Ti2CuSb3 (space group P-4m2), (1 1 1) surface plane; PBEsol; surface energy σ 1.09 J/m²
Sc5Rh2In4 (space group Pbam), (1 0 0) surface plane; r2SCAN; surface energy σ 1.32 J/m²
Cu7Au5 (space group C2/m), (0 0 1) surface plane; r2SCAN; surface energy σ 1.25 J/m²
CuAlSnSe4 (space group I-4), (213) surface; r2SCAN+rVV10 (remark: may be polar); surface energy σ 0.68 J/m²
La2Al3Si (space group Pmm2), (111) surface; r2SCAN; surface energy σ 1.06 J/m²
In2BiSe (space group I41/amd), (1 0 0) surface plane; r2SCAN+rVV10; surface energy σ 0.46 J/m²
Ba3SrTa2O9 (space group P-3m1), (01-11) surface plane; r2SCAN (remark: perhaps lowered by a distortion); surface energy σ 0.91 J/m²
pyrochlore gadolinium hafnate, (1 1 0) surface plane; r2SCAN; surface energy σ 1.29 J/m²
As4Te4 (space group P21/c), (1 1 -1) surface plane; r2SCAN+rVV10; surface energy σ 0.22 J/m²
Nb3Se2 (space group I4/mmm), (0 0 1) surface plane; r2SCAN+D4; surface energy σ 0.18 J/m²
Sb4As3 (space group R-3m), (0001) surface; r2SCAN+rVV10; surface energy σ 0.24 J/m²
Pt3B2 (space group R-3c), (10-14) surface plane; r2SCAN; surface energy σ 1.54 J/m²
CaAcIn (space group P63/mmc), (0001) surface plane; r2SCAN; surface energy σ 0.79 J/m²
CaMg2Pt3 (space group P6/mmm), (0001) surface plane; r2SCAN; surface energy σ 1.07 J/m²
2H-AuAlO2, (21-30) surface plane; r2SCAN; surface energy σ 1.32 J/m²
Sr2Rh3As3 (space group Immm), (0 1 7) surface plane; r2SCAN (remark: perhaps lowered by a distortion); surface energy σ 0.86 J/m²